HSE06 ΔSCF on r2SCAN geometries gives C on Si's site next to Ga on Si's site in α-quartz SiO2 (space group P3221) (charge -1, atom: C with 4 O at 1.33 to 1.43 Å, part of the defect) (remark: such values missed their lab check) a core-level C 1s binding-energy shift (relative to C on Si's site at charge 0) of -1.55 eV.